Relaxed structures from a DFT study of a Si vacancy near the interface of Al2O3 on 4H-SiC(0001)

They can include metastable forms and reference structures, such as a clean host or a free molecule. Learned potentials proposed many of the starting structures, and made any amorphous part.

A periodic cell (Al50C75H4O81Si74, charge +1, net moment 1 μB), relaxed in HSE06:
284
Lattice="11.0974 0 0 -0.4268 11.0892 0 0.2194 0.2714 24.2736" pbc="T T T"
C 8.171 0.792 0.128
C 10.32 3.076 0.23
C 7.308 3.741 0.221
C 4.278 4.433 0.187
C 6.48 6.652 0.232
C 0.432 8.203 0.212
C 5.58 9.623 0.189
C 0.052 0.085 0.29
C 5.17 1.512 0.329
C 3.424 7.513 0.284
C 8.674 8.908 0.253
C 2.583 10.475 0.281
C 2.212 2.331 0.379
C 1.285 5.229 0.368
C 9.454 5.973 0.435
Si 6.481 0.26 0.813
Si 8.601 2.516 0.797
Si 4.734 6.186 0.775
Si 6.889 8.397 0.796
Si 0.456 1.835 0.886
Si 5.604 3.264 0.854
Si 7.725 5.444 0.91
Si 1.698 7.009 0.87
Si 3.917 9.207 0.912
Si 0.87 9.894 0.889
Si 8.996 10.676 0.858
Si 3.488 1.066 0.995
Si 2.632 4.05 1.006
Si 9.908 7.695 0.992
Si 10.702 4.735 1.058
C 6.471 0.292 2.737
C 8.599 2.517 2.733
C 4.736 6.22 2.716
C 6.905 8.435 2.721
C 3.477 1.051 2.841
C 0.493 1.798 2.783
C 5.603 3.263 2.762
C 7.729 5.467 2.799
C 1.75 6.963 2.779
C 9.878 7.703 2.849
C 3.892 9.203 2.79
C 0.915 9.92 2.783
C 9.022 10.663 2.76
C 2.619 4.02 2.854
C 10.718 4.737 2.89
Si 1.76 0.552 3.422
Si 9.871 1.299 3.392
Si 6.894 2.022 3.373
Si 3.914 2.783 3.441
Si 8.996 4.231 3.434
Si 6.016 4.989 3.396
Si 3.047 5.755 3.418
Si 8.156 7.201 3.411
Si 5.185 7.943 3.364
Si 2.189 8.687 3.413
Si 10.3 9.438 3.417
Si 7.317 10.158 3.382
Si 4.352 10.906 3.429
Si 0.912 3.507 3.46
Si 0.06 6.476 3.46
C 1.772 0.55 5.313
C 9.879 1.3 5.296
C 6.892 2.024 5.29
C 3.907 2.77 5.327
C 0.917 3.508 5.337
C 9.01 4.245 5.324
C 6.02 4.984 5.301
C 3.048 5.738 5.312
C 0.06 6.473 5.337
C 8.155 7.21 5.308
C 5.179 7.942 5.278
C 2.198 8.684 5.308
C 10.304 9.438 5.309
C 7.319 10.159 5.291
C 4.349 10.904 5.328
Si 6.488 0.304 5.94
Si 3.484 1.041 5.938
Si 0.493 1.782 5.928
Si 8.591 2.52 5.921
Si 5.615 3.254 5.933
Si 2.627 4.008 5.936
Si 10.726 4.743 5.938
Si 7.727 5.485 5.923
Si 4.754 6.222 5.928
Si 1.769 6.962 5.941
Si 9.867 7.709 5.921
Si 6.873 8.441 5.926
Si 3.908 9.174 5.933
Si 0.919 9.912 5.925
Si 9.021 10.667 5.912
C 3.49 1.034 7.828
C 0.503 1.78 7.813
C 8.6 2.538 7.821
C 5.619 3.241 7.834
C 2.629 4 7.823
C 10.73 4.747 7.824
C 7.734 5.493 7.808
C 4.755 6.215 7.821
C 1.767 6.952 7.826
C 9.864 7.712 7.801
C 6.861 8.45 7.824
C 3.904 9.176 7.833
C 0.923 9.899 7.809
C 9.036 10.665 7.811
C 6.507 0.304 7.861
Si 2.216 2.273 8.443
Si 10.316 3.016 8.42
Si 7.315 3.783 8.442
Si 4.34 4.481 8.444
Si 9.44 5.992 8.432
Si 0.477 8.176 8.441
Si 8.572 8.934 8.417
Si -0.339 11.135 8.412
Si 8.217 0.822 8.473
Si 5.207 1.497 8.474
Si 1.345 5.226 8.452
Si 6.458 6.72 8.459
Si 3.473 7.443 8.453
Si 5.597 9.691 8.5
Si 2.615 10.404 8.458
C 2.213 2.275 10.349
C 10.294 2.986 10.305
C 7.319 3.778 10.348
C 4.355 4.429 10.337
C 9.445 6.017 10.305
C 6.453 6.746 10.348
C 3.451 7.41 10.348
C 0.468 8.156 10.335
C 8.532 8.985 10.29
C 10.747 11.134 10.293
C 5.237 1.372 10.373
C 1.333 5.194 10.356
C 5.518 9.797 10.425
C 2.578 10.405 10.367
Si 8.581 2.518 10.828
Si 9.03 10.681 10.804
Si 0.5 1.769 10.9
Si 5.644 3.172 10.929
Si 2.637 3.992 10.944
Si 10.691 4.745 10.929
Si 4.767 6.189 10.945
Si 9.839 7.746 10.944
C 5.955 0.141 11.039
Si 3.472 1.037 10.973
Si 7.781 5.567 11.03
Si 1.743 6.905 10.964
Si 6.829 8.506 11.025
Si 3.829 9.136 10.962
Si 0.89 9.861 10.956
O 5.983 0.164 12.398
H 0.513 1.716 12.371
O 8.336 2.288 12.43
H 4.735 6.164 12.435
O 8.864 10.908 12.368
O 10.577 4.692 12.509
O 3.584 1.151 12.648
O 5.617 3.169 12.594
O 2.777 4.011 12.622
O 1.814 6.849 12.625
O 9.716 7.922 12.591
O 6.886 8.308 12.611
O 3.649 9.177 12.615
O 0.844 9.645 12.594
O 8.007 5.725 12.655
Al 4.149 10.766 13.45
Al 4.009 2.899 13.552
Al 8.076 7.436 13.558
Al 9.487 1.06 13.659
Al 9.388 4.208 13.686
Al 2.02 8.462 13.662
Al 10.206 9.338 13.732
Al 6.9 2.415 13.753
Al 2.533 5.408 13.931
O 10.258 2.633 14.073
O 10.416 11.079 14.272
O 7.889 1.033 14.543
O 7.767 3.808 14.527
O 5.147 1.971 14.628
O 8.695 8.893 14.604
O 2.674 10.144 14.582
O 3.916 4.385 14.723
O 2.86 7.069 14.723
O 1.943 1.669 14.841
O 0.473 8.733 14.79
Al 1.028 11.05 14.842
O 1.231 4.542 14.941
Al 0.638 2.8 15.023
O 9.769 5.278 15.069
O 5.115 10.468 15.088
O 7.596 6.821 15.229
Al 7.914 5.143 15.741
Al 6.651 11.179 15.745
Al 0.147 5.493 15.999
Al 3.799 9.627 16.054
Al 4.739 1.389 16.234
Al 8.133 8.382 16.221
Al 4.435 4.392 16.408
Al 2.838 7.168 16.483
O 10.905 2.395 16.602
Al 0.368 8.61 16.629
O 0.541 10.693 16.589
O 6.242 4.36 16.719
O 0.983 6.885 16.65
O 4.512 8.019 16.819
O 2.292 8.897 16.827
O 6.398 1.379 16.877
O 7.342 10.015 16.866
O 3.455 11.136 16.995
O 4.052 2.778 17.131
O 9.69 8.449 17.146
O 8.872 5.071 17.316
O 3.254 5.534 17.257
Al 0.21 0.969 17.565
O 0.341 4.696 17.638
Al 6.839 2.938 17.704
O 7.276 7.448 17.704
Al 10.023 3.573 17.752
Al 1.902 10.457 17.829
O 8.52 2.635 18.1
Al 5.615 7.791 18.202
O 1.835 1.102 18.354
Al 1.876 5.174 18.413
Al 8.633 6.489 18.362
O 9.635 11.22 18.526
Al 3.27 2.115 18.573
O 0.567 9.073 18.605
Al 7.114 10.32 18.666
O 5.534 9.492 18.877
Al 9.883 9.086 18.98
O 10.646 2.59 19.207
O 2.369 3.555 19.198
O 2.691 9.991 19.316
Al 9.139 1.453 19.4
O 6.149 3.472 19.354
O 9.811 7.251 19.422
O 7.361 0.817 19.536
O 4.59 1.19 19.475
O 5.351 6.47 19.515
O 8.172 9.309 19.605
O 1.692 6.438 19.68
Al 4.295 10.467 19.675
O 8.126 5.521 19.765
Al 1.772 8.435 19.835
Al 6.469 5.128 19.953
Al 1.006 2.84 20.118
Al 5.903 2.061 20.459
O 3.362 8.136 20.621
Al 9.424 6.301 20.928
O 10.193 9.708 20.946
O 1.516 1.371 21.048
Al 4.417 6.899 21.063
O 9.612 1.163 21.199
O 0.669 4.182 21.193
Al 1.502 5.814 21.427
Al 8.506 9.194 21.408
O 4.497 10.327 21.439
Al 11.149 0.264 21.499
O 1.357 9.113 21.52
O 4.415 2.559 21.611
O 3.419 5.476 21.61
O 11.023 6.851 21.733
O 8.273 7.407 21.713
O 7.2 2.346 21.788
O 6.443 5.151 21.787
O 5.72 7.88 21.861
O 9.243 4.704 22.02
O 7.258 10.366 21.97
Al 2.981 1.445 22.139
Al 3.016 9.334 22.056
Al 8.253 0.948 22.383
Al 7.655 3.963 22.525
Al -0.011 8.529 22.535
Al 5.741 9.6 22.494
Al 3.94 4.07 22.627
Al 6.88 6.791 22.575
Al 10.836 4.221 22.743
O 3.529 8.064 23.148
O 9.358 9.147 23.127
O 2.758 10.966 23.056
O 0.38 0.345 23.151
O 2.614 2.816 23.198
O 1.225 5.265 23.229
H 5.364 1.779 23.509
H 9.722 6.291 23.621

A periodic cell (Al50C75H4O81Si74), relaxed in HSE06:
284
Lattice="11.0974 0 0 -0.4268 11.0892 0 0.2194 0.2714 24.2736" pbc="T T T"
C 8.161 0.804 0.126
C 10.31 3.091 0.226
C 7.297 3.755 0.216
C 4.266 4.447 0.184
C 6.468 6.665 0.227
C 0.421 8.217 0.21
C 5.569 9.634 0.187
C 0.042 0.098 0.29
C 5.158 1.525 0.325
C 3.413 7.526 0.287
C 8.663 8.921 0.251
C 2.574 10.487 0.28
C 2.201 2.345 0.375
C 1.276 5.245 0.373
C 9.445 5.986 0.431
Si 6.468 0.272 0.812
Si 8.59 2.529 0.797
Si 4.722 6.201 0.776
Si 6.878 8.409 0.799
Si 0.444 1.848 0.885
Si 5.591 3.278 0.852
Si 7.715 5.459 0.909
Si 1.686 7.025 0.877
Si 3.905 9.218 0.915
Si 0.859 9.906 0.891
Si 8.984 10.688 0.86
Si 3.475 1.079 0.994
Si 2.62 4.064 1.008
Si 9.896 7.709 0.991
Si 10.691 4.749 1.06
C 6.452 0.303 2.732
C 8.583 2.53 2.728
C 4.719 6.235 2.714
C 6.887 8.447 2.721
C 3.458 1.063 2.837
C 0.476 1.81 2.779
C 5.587 3.277 2.756
C 7.715 5.484 2.793
C 1.733 6.976 2.784
C 9.861 7.714 2.847
C 3.876 9.213 2.789
C 0.9 9.931 2.782
C 9.005 10.674 2.76
C 2.601 4.032 2.853
C 10.703 4.749 2.888
Si 1.739 0.564 3.423
Si 9.854 1.31 3.395
Si 6.876 2.033 3.369
Si 3.896 2.795 3.44
Si 8.979 4.246 3.432
Si 6.002 5.006 3.39
Si 3.03 5.766 3.423
Si 8.138 7.218 3.42
Si 5.169 7.957 3.372
Si 2.174 8.699 3.423
Si 10.284 9.447 3.421
Si 7.298 10.168 3.387
Si 4.33 10.916 3.426
Si 0.894 3.517 3.465
Si 0.041 6.488 3.466
C 1.742 0.559 5.309
C 9.855 1.308 5.294
C 6.867 2.035 5.277
C 3.887 2.781 5.32
C 0.895 3.515 5.34
C 8.988 4.262 5.313
C 6.005 5.008 5.283
C 3.028 5.746 5.315
C 0.035 6.481 5.338
C 8.131 7.231 5.319
C 5.16 7.958 5.287
C 2.179 8.694 5.319
C 10.286 9.443 5.304
C 7.291 10.17 5.291
C 4.314 10.911 5.315
Si 6.444 0.31 5.93
Si 3.451 1.05 5.93
Si 0.465 1.788 5.943
Si 8.566 2.538 5.915
Si 5.6 3.283 5.91
Si 2.607 4.012 5.944
Si 10.702 4.75 5.944
Si 7.709 5.502 5.928
Si 4.737 6.235 5.93
Si 1.744 6.968 5.945
Si 9.845 7.721 5.937
Si 0.894 9.921 5.937
Si 9 10.667 5.916
Si 6.848 8.463 5.959
Si 3.891 9.187 5.954
C 6.438 0.319 7.834
C 3.452 1.039 7.807
C 0.471 1.78 7.827
C 8.565 2.548 7.79
C 5.607 3.292 7.787
C 2.608 3.996 7.83
C 10.703 4.745 7.823
C 7.718 5.511 7.81
C 4.738 6.229 7.816
C 1.737 6.949 7.821
C 9.841 7.721 7.816
C 0.894 9.907 7.82
C 8.996 10.66 7.791
C 6.828 8.477 7.872
C 3.886 9.185 7.863
Si 8.151 0.819 8.406
Si 5.167 1.569 8.401
Si 10.272 3.011 8.432
Si 7.304 3.796 8.443
Si 4.321 4.5 8.441
Si 9.425 5.997 8.445
Si 3.441 7.437 8.445
Si 10.705 11.133 8.434
Si 2.189 2.265 8.465
Si 1.319 5.217 8.455
Si 6.44 6.731 8.478
Si 0.456 8.178 8.453
Si 8.55 8.947 8.463
Si 2.592 10.41 8.465
Si 5.565 9.736 8.593
C 8.313 0.867 10.233
C 5.053 1.706 10.218
C 10.267 2.994 10.312
C 4.323 4.484 10.337
C 9.447 6.004 10.318
C 3.388 7.353 10.317
C 0.463 8.145 10.348
C 8.536 8.939 10.346
C 10.714 11.104 10.313
C 2.204 2.234 10.386
C 7.321 3.825 10.358
C 1.313 5.161 10.352
C 6.442 6.713 10.366
C 2.586 10.386 10.372
C 5.464 9.615 10.633
Si 0.459 1.749 10.897
Si 8.543 2.546 10.905
Si 5.641 3.288 10.92
Si 2.626 3.966 10.946
Si 10.684 4.721 10.932
Si 4.734 6.206 10.944
Si 8.982 10.65 10.916
Si 3.543 1.001 10.98
Si 7.782 5.554 11.04
Si 1.705 6.862 10.963
Si 9.836 7.724 10.964
Si 3.751 9.027 10.952
Si 0.873 9.869 10.952
Si 6.844 8.416 11.078
O 5.286 10.673 11.662
H 0.452 1.702 12.374
H 4.685 6.193 12.435
O 10.609 4.668 12.517
O 9.049 10.751 12.544
O 8.421 2.508 12.563
O 5.652 3.179 12.59
O 2.8 3.975 12.628
O 1.772 6.791 12.626
O 9.738 7.893 12.618
O 3.526 8.98 12.602
O 0.812 9.678 12.596
O 3.766 1.083 12.66
O 8.028 5.687 12.674
O 6.907 8.246 12.668
Al 4.203 10.563 13.231
Al 4.055 2.892 13.561
Al 8.149 7.425 13.578
Al 1.966 8.42 13.648
Al 9.558 1.069 13.722
Al 9.391 4.159 13.658
Al 10.17 9.449 13.678
Al 6.943 2.533 13.822
Al 2.547 5.394 13.915
O 10.311 2.638 14.148
O 10.476 11.143 14.399
O 7.886 1.04 14.489
O 2.693 10.099 14.529
O 7.801 3.842 14.639
O 8.71 8.93 14.615
O 5.239 2.061 14.66
O 3.943 4.395 14.724
O 2.85 7.048 14.713
O 2.045 1.676 14.836
O 0.452 8.739 14.768
Al 1.103 11.047 14.827
O 5.158 10.421 14.905
Al 0.713 2.79 15.045
O 1.275 4.533 14.958
O 9.807 5.276 15.053
O 7.657 6.844 15.257
Al 6.639 11.167 15.677
Al 8.021 5.192 15.76
Al 3.828 9.618 15.946
Al 0.179 5.496 15.984
Al 4.746 1.431 16.217
Al 8.161 8.413 16.215
Al 4.458 4.407 16.411
Al 2.855 7.171 16.466
O 10.988 2.391 16.636
O 0.995 6.896 16.648
Al 0.385 8.625 16.595
O 0.614 10.681 16.585
O 6.239 4.375 16.772
O 4.552 8.024 16.77
O 2.33 8.893 16.8
O 7.329 10.032 16.839
O 6.41 1.362 16.855
O 3.522 11.115 16.919
O 4.053 2.79 17.139
O 9.71 8.483 17.153
O 8.929 5.099 17.337
O 3.274 5.551 17.265
Al 0.273 0.938 17.545
O 0.374 4.702 17.632
Al 6.859 2.932 17.686
O 7.3 7.473 17.711
Al 10.066 3.574 17.752
Al 1.978 10.448 17.792
O 8.549 2.636 18.063
Al 5.629 7.801 18.172
O 1.893 1.09 18.342
Al 1.894 5.192 18.411
Al 8.655 6.517 18.368
O 9.69 11.238 18.529
Al 3.286 2.137 18.589
O 0.594 9.078 18.603
Al 7.119 10.335 18.639
O 5.553 9.492 18.876
Al 9.911 9.107 18.97
O 10.64 2.633 19.242
O 2.378 3.568 19.212
O 2.733 9.983 19.291
Al 9.164 1.465 19.383
O 6.176 3.47 19.355
O 9.822 7.277 19.433
O 7.382 0.831 19.515
O 4.611 1.195 19.47
O 5.358 6.479 19.499
O 8.196 9.348 19.589
O 1.701 6.448 19.683
Al 4.322 10.472 19.673
O 8.134 5.545 19.764
Al 1.786 8.448 19.826
Al 6.479 5.136 19.932
Al 1.009 2.868 20.132
Al 5.917 2.071 20.455
O 3.365 8.139 20.629
Al 9.427 6.321 20.93
O 1.518 1.387 21.045
Al 4.427 6.902 21.046
O 10.203 9.717 20.959
O 9.612 1.166 21.195
O 0.674 4.206 21.204
Al 1.506 5.836 21.431
Al 8.507 9.213 21.395
O 4.5 10.336 21.438
Al 11.152 0.279 21.497
O 1.364 9.134 21.511
O 4.414 2.568 21.605
O 3.424 5.486 21.606
O 11.024 6.87 21.737
O 8.269 7.427 21.707
O 7.203 2.354 21.787
O 6.444 5.164 21.773
O 5.715 7.889 21.857
O 9.241 4.723 22.02
O 7.253 10.377 21.962
Al 2.982 1.456 22.139
Al 3.02 9.342 22.056
Al 8.255 0.956 22.381
Al 7.652 3.977 22.521
Al -0.013 8.557 22.526
Al 5.742 9.607 22.495
Al 3.937 4.081 22.625
Al 6.878 6.803 22.57
Al 10.833 4.247 22.747
O 0.379 0.356 23.149
O 9.347 9.165 23.126
O 2.758 10.977 23.053
O 2.609 2.828 23.193
O 1.225 5.285 23.232
O 3.519 8.075 23.153
H 5.352 1.79 23.505
H 9.715 6.306 23.617

A periodic cell (Al50C75H4O81Si74, net moment 2 μB), relaxed in HSE06:
284
Lattice="11.0974 0 0 -0.4268 11.0892 0 0.2194 0.2714 24.2736" pbc="T T T"
C 8.172 0.789 0.126
C 10.32 3.073 0.227
C 7.308 3.737 0.219
C 4.279 4.429 0.185
C 6.481 6.647 0.229
C 0.434 8.199 0.208
C 8.678 8.905 0.245
C 5.582 9.62 0.184
C 0.054 0.083 0.284
C 5.171 1.509 0.325
C 3.425 7.51 0.279
C 2.585 10.473 0.275
C 2.212 2.328 0.377
C 1.285 5.227 0.37
C 9.455 5.967 0.43
Si 6.482 0.257 0.814
Si 8.601 2.512 0.799
Si 4.736 6.183 0.774
Si 6.892 8.393 0.793
Si 0.457 1.831 0.886
Si 5.605 3.26 0.856
Si 7.726 5.438 0.912
Si 1.7 7.005 0.872
Si 3.919 9.204 0.909
Si 0.873 9.892 0.884
Si 8.998 10.673 0.855
Si 3.489 1.063 0.994
Si 2.632 4.046 1.008
Si 9.909 7.689 0.987
Si 10.702 4.73 1.061
C 6.474 0.287 2.732
C 8.601 2.511 2.73
C 4.738 6.214 2.712
C 6.909 8.429 2.713
C 3.48 1.046 2.838
C 0.496 1.793 2.779
C 5.607 3.256 2.762
C 7.733 5.458 2.799
C 1.753 6.957 2.775
C 9.881 7.693 2.838
C 3.897 9.198 2.784
C 0.922 9.915 2.772
C 9.027 10.657 2.753
C 2.621 4.014 2.853
C 10.717 4.729 2.89
Si 1.763 0.547 3.422
Si 9.873 1.294 3.395
Si 6.899 2.015 3.381
Si 3.917 2.777 3.445
Si 8.997 4.22 3.445
Si 6.019 4.982 3.4
Si 3.05 5.749 3.419
Si 8.16 7.194 3.41
Si 5.189 7.937 3.362
Si 2.194 8.681 3.411
Si 10.308 9.426 3.406
Si 7.32 10.151 3.379
Si 4.356 10.901 3.431
Si 0.914 3.501 3.464
Si 0.063 6.468 3.46
C 1.776 0.545 5.31
C 9.883 1.291 5.291
C 6.898 2.015 5.295
C 3.912 2.765 5.327
C 0.92 3.501 5.335
C 9.011 4.226 5.335
C 6.024 4.977 5.301
C 3.051 5.731 5.31
C 0.064 6.46 5.332
C 8.16 7.2 5.302
C 5.184 7.935 5.272
C 2.205 8.675 5.301
C 10.319 9.419 5.282
C 7.324 10.15 5.277
C 4.355 10.898 5.326
Si 3.489 1.035 5.942
Si 0.493 1.775 5.934
Si 5.622 3.247 5.941
Si 2.629 4.002 5.941
Si 10.726 4.732 5.947
Si 7.732 5.475 5.931
Si 4.758 6.216 5.93
Si 1.772 6.955 5.941
Si 9.873 7.7 5.918
Si 6.88 8.436 5.922
Si 3.913 9.168 5.932
Si 0.924 9.903 5.919
Si 9.037 10.645 5.892
Si 6.5 0.295 5.953
Si 8.594 2.496 5.959
C 9.066 10.625 7.742
C 3.498 1.032 7.827
C 0.503 1.777 7.812
C 5.624 3.238 7.838
C 2.629 3.997 7.824
C 10.728 4.736 7.828
C 7.737 5.484 7.81
C 4.757 6.212 7.819
C 1.768 6.945 7.822
C 9.871 7.696 7.793
C 6.865 8.444 7.812
C 3.907 9.171 7.829
C 0.935 9.89 7.797
C 6.523 0.292 7.861
C 8.599 2.493 7.863
Si 2.214 2.269 8.445
Si 10.305 3.005 8.447
Si 4.342 4.478 8.446
Si 9.442 5.984 8.44
Si 3.472 7.441 8.449
Si 0.479 8.173 8.436
Si 8.583 8.926 8.407
Si -0.337 11.122 8.395
Si 5.225 1.491 8.474
Si 7.323 3.772 8.466
Si 1.339 5.221 8.457
Si 6.46 6.722 8.459
Si 5.602 9.69 8.493
Si 2.618 10.402 8.455
Si 8.265 0.726 8.553
C 2.199 2.283 10.349
C 10.286 3.021 10.325
C 4.343 4.444 10.337
C 9.44 6.031 10.312
C 6.438 6.787 10.344
C 3.443 7.422 10.341
C 0.464 8.165 10.328
C 8.536 8.993 10.284
C 10.722 11.137 10.271
C 5.236 1.391 10.372
C 7.293 3.87 10.361
C 1.327 5.208 10.36
C 5.512 9.813 10.416
C 2.569 10.416 10.364
Si 8.893 10.809 10.635
Si 0.469 1.768 10.889
Si 8.538 2.604 10.9
Si 5.648 3.201 10.926
Si 2.625 4 10.938
Si 10.683 4.757 10.947
Si 4.762 6.207 10.938
Si 9.825 7.77 10.922
Si 3.825 9.148 10.949
Si 0.862 9.881 10.939
C 5.944 0.155 11.028
Si 3.465 1.052 10.966
Si 7.758 5.609 11.027
Si 1.737 6.917 10.955
Si 6.836 8.538 11.011
O 8.708 11.202 12.182
O 5.974 0.171 12.388
H 0.515 1.701 12.361
H 4.723 6.18 12.428
O 10.566 4.706 12.53
O 3.58 1.165 12.649
O 8.372 2.665 12.567
O 5.609 3.192 12.598
O 2.773 4.019 12.621
O 1.82 6.856 12.62
O 9.715 7.933 12.581
O 6.887 8.348 12.603
O 3.648 9.18 12.608
O 0.853 9.635 12.586
O 7.968 5.763 12.66
Al 4.146 10.778 13.431
Al 4.014 2.92 13.539
Al 8.067 7.452 13.536
Al 9.484 1.077 13.619
Al 9.332 4.121 13.639
Al 2.046 8.467 13.635
Al 10.237 9.286 13.724
Al 6.894 2.5 13.79
Al 2.533 5.415 13.919
O 10.28 2.607 14.108
O 10.388 11.042 14.181
O 7.877 1.065 14.509
O 5.139 2.006 14.636
O 7.728 3.839 14.643
O 8.706 8.913 14.59
O 2.673 10.144 14.574
O 3.912 4.399 14.724
O 2.864 7.076 14.717
O 0.491 8.737 14.79
Al 1.002 11.027 14.8
O 1.92 1.641 14.854
O 1.245 4.543 14.949
Al 0.649 2.805 15.034
O 9.768 5.244 15.047
O 5.104 10.495 15.084
O 7.613 6.86 15.234
Al 7.986 5.201 15.736
Al 6.646 11.214 15.721
Al 0.139 5.49 15.98
Al 3.791 9.638 16.041
Al 4.725 1.398 16.227
Al 8.134 8.413 16.206
Al 4.419 4.4 16.414
Al 2.828 7.174 16.474
O 10.909 2.407 16.621
O 0.968 6.89 16.636
Al 0.363 8.614 16.624
O 0.52 10.686 16.567
O 6.189 4.396 16.788
O 4.505 8.03 16.811
O 2.284 8.901 16.826
O 7.341 10.047 16.847
O 6.388 1.399 16.871
O 3.447 11.14 16.995
O 4.016 2.778 17.124
O 9.684 8.465 17.147
O 8.889 5.114 17.326
O 3.237 5.548 17.261
Al 0.204 0.961 17.541
O 0.339 4.706 17.634
Al 6.825 2.966 17.695
O 7.272 7.48 17.704
Al 10.02 3.589 17.755
Al 1.894 10.459 17.817
O 8.508 2.661 18.096
Al 5.607 7.8 18.192
O 1.818 1.096 18.347
Al 1.867 5.18 18.41
Al 8.628 6.527 18.364
O 9.628 11.241 18.522
Al 3.252 2.112 18.567
O 0.563 9.084 18.601
Al 7.108 10.336 18.649
O 5.53 9.504 18.866
Al 9.88 9.108 18.981
O 10.62 2.624 19.229
O 2.356 3.556 19.197
O 2.684 9.995 19.31
Al 9.13 1.475 19.396
O 6.148 3.474 19.368
O 9.807 7.276 19.431
O 7.355 0.828 19.532
O 4.579 1.196 19.474
O 5.346 6.48 19.512
O 8.166 9.328 19.597
O 1.684 6.443 19.681
Al 4.288 10.473 19.666
O 8.118 5.547 19.762
Al 1.767 8.441 19.83
Al 6.464 5.135 19.942
Al 0.993 2.851 20.119
Al 5.899 2.062 20.456
O 3.359 8.139 20.615
Al 9.418 6.31 20.927
O 10.19 9.724 20.932
O 1.509 1.379 21.042
Al 4.414 6.904 21.06
O 9.604 1.17 21.198
O 0.668 4.19 21.198
Al 1.499 5.819 21.429
Al 8.506 9.204 21.4
O 4.497 10.327 21.43
Al 11.142 0.274 21.495
O 1.353 9.112 21.517
O 4.411 2.559 21.61
O 3.417 5.478 21.608
O 11.018 6.854 21.735
O 8.269 7.419 21.713
O 7.195 2.347 21.79
O 6.441 5.157 21.781
O 5.717 7.882 21.859
O 9.238 4.709 22.015
O 7.257 10.37 21.967
Al 2.975 1.448 22.136
Al 3.014 9.335 22.052
Al 8.249 0.952 22.384
Al 7.649 3.966 22.523
Al -0.008 8.528 22.539
Al 5.741 9.603 22.489
Al 3.938 4.071 22.626
Al 6.878 6.793 22.573
Al 10.831 4.229 22.745
O 2.76 10.968 23.048
O 0.387 0.348 23.144
O 3.524 8.061 23.142
O 9.365 9.154 23.118
O 2.61 2.818 23.196
O 1.223 5.269 23.23
H 5.365 1.778 23.506
H 9.72 6.282 23.616
